ZnInGaTeSe3 [P1], (001) surface, ending in half a plane of Ga over Te, from the bulk band edges / HSE06 / electron affinity 3.83 eV
germanium, F_i–Sn_Ge center / HSE06 / binding energy (positive if they attract) (Sn_Ge(0) + F_i(+1) → Sn_Ge–F_i(+1)) -0.02 eV / binding energy (positive if they attract) (Sn_Ge(0) + F_i(-1) → Sn_Ge–F_i(-1)) 0.09 eV
Ga7BN8 [Cm], N_B center, in the growth environment that most promotes this defect / r²SCAN with HSE06 band edges / formation energy with Fermi level in mid gap 6.21 eV
Ti5Al2C3 MAX phase, dilute Si dopant / r²SCAN (remark: it replaces Al; with a chemical potential of -0.78 eV for the replaced atom) / heat of solution from its element -1.02 eV
η-Ti4Cu2O(110) surface, Cu termination above 2 Ti and, on the other side, Ti3Cu2O termination above Cu / r²SCAN / mean surface energy 2.18 J/m² / mean tensile surface stress averaged over directions 1.7 N/m
HZO(103) surface [I4_1md], 2 O termination above 2 Hf (out of Hf3Zr), 2 O, 2 O and 2 O, from the bulk band edges / r²SCAN / ionization potential 8.34 eV
BiMg2O2(PO4) [Pnma], Mg on Bi's site / r²SCAN with HSE06 band edges / emission width at 300 K (electron capture at charge 0) 0.67 eV
Sr3WN4 [Pmn2_1], Ce_Sr center, at (0.24, 0.33, 0.5) on the 4b Wyckoff position / HSE06 (remark: further charges may be stable) / transition level above valence band (+2/+1) 0.77 eV / transition level below conduction band (+2/+1) 2.36 eV / transition level above valence band (+1/0) 2.83 eV / transition level below conduction band (+1/0) 0.30 eV